PET-OMAD-S (machine-learned potential) predicts that ZnHgSn2P3Sb in P1, #1 has a ΔHf of -0.03 eV atom⁻¹.

PET-OMat-S (machine-learned potential) predicts that ZrMo2CN2 in Imm2, #44 has a ΔHf of -0.63 eV atom⁻¹.

MACE-MPA-0 (machine-learned potential) predicts that WIrTiAl in F-43m, #216 has a ΔHf of -0.24 eV atom⁻¹.

PET-OMat-S (machine-learned potential) predicts that Cu4SnAs10 in R3m, #160 has a ΔHf of 0.05 eV atom⁻¹.

r²SCAN predicts that La2NiSi in R3m, #160 has a ΔHf of -0.53 eV atom⁻¹.

AM05 gives Ni4GeSi in P4/mmm, #123 a ΔHf of -0.32 eV atom⁻¹.

SOGGA predicts that CaPbScIn in F-43m has a ΔHf of -0.39 eV atom⁻¹.

r²SCAN gives Nb2W2C3 in R3m a ΔHf of -0.31 eV atom⁻¹.